Task: estimate the r²SCAN result for Sr3Ta3Ni4 in Cmcm, No. 63.
Answer: calculated band-gap energy 0.0 eV

Q: What does r2SCAN+rVV10 give for GaCrMoTe4 in P3m1, No. 156?
A: The atomic volume is 27 Å³ per atom.

Q: What does r²SCAN give for YSi5 in P-1, No. 2?
A: The energy above the lowest-energy combination of other phases is 53 meV per atom and the total density of states (TDOS) at EF is 0.15 per eV per atom.

Task: estimate the r2SCAN+rVV10 result for a (001)-oriented surface of CaSnN2 in I-42d, No. 122.
Answer: E_vac − EF 3.4 eV

Q: What does r²SCAN give for BaInAlSi in P2_1/c, No. 14?
A: The enthalpy of formation is -0.4 eV/atom.

Q: What does r²SCAN give for Pd3Ge2O5 in Cm (remark: the magnetic order is undecided)?
A: The largest atomic magnetic moment is 0.47 Bohr magnetons, the spontaneous magnetization is 0.08 T, the magnitude of the spin polarization at the Fermi level is 44 % and the lowest energy among non-FM spin configurations, referenced to FM is 0.0 meV per magnetic atom.

Task: estimate the r2SCAN+rVV10 result for Zn3O2(CO3) in P63/mmc.
Answer: enthalpy of formation -1.4 eV/atom

Task: estimate the r2SCAN+rVV10 result for CaSn2 in P6_3/mmc, No. 194.
Answer: calculated band-gap energy 0.0 eV

Q: What does r2SCAN+rVV10 give for Zn4SnO5 in Pbca, No. 61?
A: The ρ_calc is 5.74 g/cm3, the energy above the lowest-energy combination of other phases is 16 meV per atom and the cohesive energy per atom is 4.05 eV/atom.

Task: estimate the r²SCAN result for K3Mg3Mn2Zn7P9 in P3m1, No. 156.
Answer: atomic volume 21 Å³ per atom

Task: estimate the r²SCAN result for magnesium metagermanate in C2/m, No. 12.
Answer: K0 120 GPa
Experiment gives MgGeO3 (ilmenite structure, R-3) a bulk modulus of 187 GPa (isothermal, pressure derivative assumed 4, static compression).

Q: What does HSE06+D3 give for Bi4Te5 in R3m?
A: The calculated minimum direct band gap is 0.56 eV and the ρ_calc is 8.32 g/cm3.

Q: What does r²SCAN give for NbMoAs2 in P21/m?
A: The G-modulus is 82 GPa and the Young's modulus is 211 GPa.

Task: estimate the r2SCAN+DMFT at 600 K with a fixed double counting result for Ti4Ta2C5 in C2/m, No. 12.
Answer: minimum of the magnetic-ion character at the VBM and at the CBM (DMFT, 0 if gapless or if the gap is set by a wide band) 0.00 %

Task: estimate the r²SCAN result for NaIF6 in Fm-3m, No. 225.
Answer: enthalpy of formation -2.0 eV/atom

Task: estimate the the RPA on two polymorphs result for monazite-type yttrium phosphate.
Answer: change in the energy above the starting phase on going from DFT to RPA 0.0 meV per atom and energy above the starting polymorph (RPA) 0.0 meV per atom